Computed values

Formula  Symmetry  System  Theory  Remark  Result
LiCd2GaSe4  I-42m  -  PBEsol  -  formation energy -0.72 eV/atom
Nb2Sn3S6Se4  Cm  sheet, 1 layer  r²SCAN+D3(BJ)  -  electron affinity 5.53 eV
In5P2Sb3  Cm  neutral Sb-on-In antisite (site 3 of 5), 40-atom cell, from the pure elements  AM05  doubtful: it includes the strain energy of another functional's geometry  formation energy 1.28 eV
CsIrS2  P63/mmc  (11-20) surface, 9.4 Å film  r2SCAN  -  surface energy 0.66 J/m2
monoclinic Hf₄Zr₂CN₅(010) surface  C2/m, no. 12  film thickness 9.6 Å  SOGGA  doubtful: it includes the strain energy of another functional's geometry  surface energy 3.18 J/m2
orthorhombic Hg₂ZnO₃(100) surface  Cmc2₁, no. 36  film thickness 15.8 Å  HSE06  -  computed band gap 0.91 eV
tetragonal CdRh₄Zn₂Ge  P4/mmm, no. 123  -  r2SCAN  -  lattice constant a 4.263 Å; lattice constant c 6.211 Å; density 10.70 g/cm³; mean distance to the nearest neighbour 2.604 Å; mean distance from Cd to its 8 nearest neighbours 2.710 Å
tetragonal Cd₄OF₆  P4₂/nmc, no. 137  -  LDA  -  computed widest gap near the Fermi level 1.712 eV; computed gap between filled and empty levels 1.712 eV
orthorhombic InAlPSb  P222₁, no. 17  -  HISS  -  computed widest gap near the Fermi level 1.203 eV; computed gap between filled and empty levels 1.203 eV
cubic Mn₂CoGa  F-43m, no. 216  -  PBEsol  doubtful  density of states within about 0.4 eV of the Fermi level 0.524 states/eV per atom; spin polarisation near the Fermi level 56.02 %; largest spin moment on one atom 2.506 μB
monoclinic ZrSnS₂Se₂  Cm, no. 8  two-dimensional structure, 1 layer thick  LDA  -  density of states within about 0.2 eV of the Fermi level 0.162 states/eV per atom
orthorhombic UPO₄Cl(001) surface  Cmcm, no. 63  film thickness 7.0 Å  PBEsol+U  -  ionization potential 6.55 eV
Ag4SiO4  P42/n  -  HSE12s  -  computed band gap 2.14 eV
orthorhombic PdCuGaO₄  Imma, no. 74  neutral missing Cu atom (v(Cu)), 28-atom supercell, elemental reference states  HSE06  doubtful: it includes the strain energy of another functional's geometry  formation energy 1.34 eV
monoclinic BiRhBr₆  C2, no. 5  two-dimensional structure, 1 layer thick  LDA  -  electron effective mass 2.10 m_e
triclinic RaI₄(100) surface  P-1, no. 2  film thickness 5.8 Å  PET-MAD-S 1.6 (machine-learned potential)  -  surface energy 0.16 J/m2
tetragonal Co₅BSi₂  I4/mcm, no. 140  -  SevenNet-l3i5 (machine-learned potential)  -  lowest optical phonon at the zone centre (negative if imaginary) -107.0 cm⁻¹
cubic SrCu₇O₁₂  Im-3, no. 204  N-for-O substitution (N(O)), 1 out of 24  LDA  -  density of states within about 0.4 eV of the Fermi level 0.640 states/eV per atom
trigonal Nb₂W₂S₅Te₃  P3m1, no. 156  Ta-for-Nb substitution (Ta(Nb)) (site 2 of 2), 1 out of 6  HSE06+D3(BJ)  -  density of states within about 0.4 eV of the Fermi level 0.378 states/eV per atom
orthorhombic Sr₂Pt₄GaAl₃  C222, no. 21  Ba-for-Sr substitution (Ba(Sr)), 1 out of 6  HSE06  -  density of states within about 0.4 eV of the Fermi level 0.391 states/eV per atom
orthorhombic RbNbS₃(010) surface  Cmc2₁, no. 36  film thickness 18.2 Å  HSEsol  -  ionization potential 5.02 eV
hexagonal La₂IrGe₃  P6/mmm, no. 191  Cu-for-Ir substitution (Cu(Ir)), 1 out of 4  HSE06  -  substitution energy 0.71 eV
Na6H2ClF3  Cm  -  HSE06  -  volume 14.7 Å³/atom
hexagonal MoN  P6₃/mmc, no. 194  Lu-for-Mo substitution (Lu(Mo)) (site 1 of 2), 1 out of 16  optB86b-vdW  doubtful: it includes the strain energy of another functional's geometry  substitution energy -1.92 eV